Simulation summary

WZ gallium arsenide; a calculation of effective masses (r2SCAN on HSE06's structure, without spin-orbit coupling); electron effective mass for density of states calculations: 0.06 m_e; density of states effective mass of holes m_dh: 0.88 m_e; average effective mass of holes: 0.55 m_e; closest approach in energy of the next band to the lowest conduction band in the vicinity of the CBM: 0.05 eV; smallest principal value of the conduction-band effective mass tensor: 0.06 m_e; electron effective mass in the heaviest direction: 0.06 m_e [experiment: GaAs (F-43m): electron mass = 0.068 m_e (Γ valley); GaAs (zincblende, F-43m): hole mass = 0.47 m_e (300 K)]